Computed values

## Rh7Ni2 (P-31m)
GGA-PBEsol results
calculated band gap: 0.00 eV

## Cu2HgSnSe3S (Cm, no. 8)
LDA results
calculated band gap: 0.00 eV

## (11-20)-oriented Be2HgZnTe4 surface (P3m1, no. 156), 10.4 Å slab
HSE results
calculated band gap: 2.18 eV

## K4Li3AgSe4 (I-42m)
HSE results
calculated band gap: 2.93 eV

## half-Heusler HfPtPb
LDA results
calculated band gap: 0.72 eV

## PtIn4 (P4/nbm, no. 125)
LDA results
calculated band gap: 0.00 eV

## (11-20)-oriented LuTlS2 surface (R-3m, no. 166), 3.9 Å slab
r²SCAN results
calculated band gap: 2.88 eV

## (100)-oriented Mn2Ga5 surface (P4/mbm, no. 127), 13.0 Å slab
HISS results
calculated band gap: 0.00 eV

## (11-20)-oriented LaY4Al2 surface (R-3m, no. 166), 8.0 Å slab
HSE12s results
calculated band gap: 0.00 eV

## HfZrGa2 (I41md), (110) surface, 5.4 Å film
LDA results
calculated band gap: 0.00 eV

## Ti4MoIr5 (P4/mmm, no. 123)
rev-vdW-DF2 results
calculated band gap: 0.00 eV

## (100)-oriented CaRh2GeP surface (I4mm, no. 107), 8.0 Å slab
r2SCAN+D3(BJ) results
calculated band gap: 0.00 eV

## barium platinate (BaPtO3) (P63mc, no. 186)
GW (G₀W₀@PBEsol) results
calculated band gap: 3.60 eV

## (10-10)-oriented TiTaC2 surface (P-3m1, no. 164), 6.3 Å slab
HSE results
calculated band gap: 0.00 eV

## (110)-oriented Pt5Cu surface (C2/m, no. 12), 8.0 Å slab
r²SCAN results
calculated band gap: 0.00 eV

## (110)-oriented Sr3Bi2O surface (Cmcm, no. 63), 3.8 Å slab
GGA-PBEsol results
calculated band gap: 0.00 eV